* a-Si3N4 slab terminated by NH2 (4.3 nm⁻²) and NH (4.3 nm⁻²), reaction RuCpEt(CO)2 → RuC9H10O2* (in which the surface's Si-N bond parts; RuCpEt(CO)2 = dicarbonyl(cyclopentadienyl)(ethyl)ruthenium) at a full inhibitor layer of acetic acid (bound by AcOH + NH2* → C2H3O2* + NH3; 4.3 per nm²), surface cell area 1.16 nm²: r²SCAN+rVV10 (remark: one patch of a glass that a learned potential made; the slab has a lower form) d(O–Si) of the reacting pair at the TS 2.29 Å, d(C–N) of the reacting pair at the TS 1.53 Å, d(Si–N) of the reacting pair at the TS 1.91 Å